Calculated properties

Task: estimate the HSE06 result for N on O's site next to Zr on Al's site in alpha-Al2O3 [R-3c] (charge +1, spin 1/2, about C1 symmetry, nucleus: O with 4 Al at 1.87 to 2.00 Å, 2.73 Å from the atom with the most spin).
Answer: p-orbital spin population in the atom's PAW sphere 0.015 electrons

Q: What does HSE06 give for a Ti-for-Al substitution complexed with a Ge-for-Al substitution in AlN (charge -1, spin 1/2, about Cs symmetry, nucleus: N with 3 Al at 1.80 to 2.00 Å and 1 Ti at 1.88 Å, 1.88 Å from the atom with the most spin)?
A: The p-orbital spin population in the atom's PAW sphere is -0.016 electrons.

Q: What does HSE06 give for a Cd-for-Mg substitution in MgO (charge +1, spin 1/2, about D2h symmetry, nucleus: O with 5 Mg at 2.03 to 2.12 Å and 1 Cd at 2.22 Å, 3.08 Å from the atom with the most spin, mean of 2 alike)?
A: The p-orbital spin population in the atom's PAW sphere is -0.001 electrons.

Task: estimate the HSE06 result for a Sc-for-Hf substitution complexed with a F-for-O substitution in ferroelectric orthorhombic HfO2 (charge +1, spin 1/2, on the O site with 3 Hf at a mean 2.10 Å, about C1 symmetry, nucleus: O with 3 Hf at 2.06 to 2.14 Å, 2.67 Å from the atom with the most spin) (remark: a lower, rearranged state exists; the electron may be partly the host's own).
Answer: p-orbital spin population in the atom's PAW sphere 0.035 electrons

Q: What does HSE06 give for a Si-for-Y substitution complexed with a Ca-for-Y substitution in cubic Y2O3 [Ia-3, #206] (charge -1, spin 1/2, on the Y site with 6 O at a mean 2.28 Å and the Y site with 6 O at a mean 2.28 Å, about C1 symmetry, nucleus: O with 4 Y at 2.23 to 2.30 Å, 4.25 Å from the atom with the most spin) (remark: this charge is never the stable one)?
A: The p-orbital spin population in the atom's PAW sphere is 0.014 electrons.

Task: estimate the HSE06 result for a Ti-for-Si substitution complexed with an Al-for-Si substitution in beta-Si3N4 [P63/m, #176] (charge 0, spin 1/2, about C1 symmetry, nucleus: N with 3 Si at 1.74 to 1.76 Å, 2.86 Å from the atom with the most spin).
Answer: p-orbital spin population in the atom's PAW sphere 0.069 electrons

Task: estimate the HSE06 result for a Ta-for-Zr substitution complexed with a Ge-for-Zr substitution in baddeleyite (ZrO2) (charge 0, spin 1/2, about C1 symmetry, nucleus: O with 1 Ge at 1.84 Å and 2 Zr at 2.07 to 2.17 Å, 1.84 Å from the atom with the most spin) (remark: this charge is never the stable one).
Answer: p-orbital spin population in the atom's PAW sphere 0.066 electrons

Q: What does HSE06 give for a Ga-for-Hf substitution complexed with a F-for-O substitution in HfZrO4 [Pc, #7] (polar orthorhombic phase, Hf and Zr in alternate (001) planes, charge +1, spin 1/2, on the O site with 2 Hf and 1 Zr at a mean 2.11 Å, about C1 symmetry, nucleus: O with 2 Hf at 2.01 to 2.21 Å and 1 Zr at 2.16 Å, 2.68 Å from the atom with the most spin) (remark: a lower, rearranged state exists)?
A: The p-orbital spin population in the atom's PAW sphere is 0.042 electrons.

Task: estimate the HSE06 result for a Li-for-Ga substitution in monoclinic Ga2O3 (charge -1, spin 1/2, on the Ga site with 4 O at a mean 1.84 Å, about Cs symmetry, nucleus: O with 2 Ga at 2.01 Å and 1 Li at 2.03 Å, with the most spin).
Answer: p-orbital spin population in the atom's PAW sphere 0.719 electrons

Task: estimate the HSE06 result for a Mn-for-Ti substitution in anatase TiO2 (charge 0, spin 3/2, about D2d symmetry, nucleus: O with 1 Mn at 1.90 Å and 2 Ti at 1.93 to 1.99 Å, 1.9 Å from the atom with the most spin, mean of 4 alike).
Answer: p-orbital spin population in the atom's PAW sphere -0.005 electrons